Computed values

SnTeS4, Ta substituting for Sn in a sheet, 1 in 12; rMS-RPBEl; ionization energy 5.35 eV
monoclinic SrCa₄S₅ (space group C2/m), (100) surface plane, slab thickness = 11.6 Å; HSE06; ionization energy 5.05 eV
monoclinic CaBiO₂Cl (space group P2₁/m), (110) surface plane, slab thickness = 10.2 Å; LAK; ionization energy 6.47 eV
orthorhombic BeCdSe₂ (space group Pmc2₁), (010) surface plane, slab thickness = 20.9 Å; PBEsol; ionization energy 5.45 eV
monoclinic KAuCl₂ (space group C2/m), (100) surface plane, slab thickness = 16.3 Å; HSE06; ionization energy 7.31 eV
tetragonal YSc₄N₅ (space group I4/m), (100) surface plane, slab thickness = 7.2 Å; PBEsol; ionization energy 3.53 eV
tetragonal Li₂Cu₂TiS₄ (space group I-42m), (001) surface plane, slab thickness = 5.6 Å; r2SCAN; ionization energy 3.91 eV
monoclinic KMnF₃ (space group P2₁/m), (100) surface plane, slab thickness = 8.8 Å; LDA+U (remark: not the ground state); ionization energy 4.96 eV